Simulation summary

diamond cubic silicon, Pt_Si–Hᵢ, charge 0, spin 1/2, about Cs symmetry, nucleus: Si with 4 Si at 2.35 to 2.36 Å, 5.94 Å from the atom with the most spin, mean of 2 alike by PBEsol on HSE06 geometries (remark: the isotropic part lacks core polarization) → isotropic HFCC of ²⁹Si -21.5 MHz, b(²⁹Si) (A∥ = a + 2b) -4.19 MHz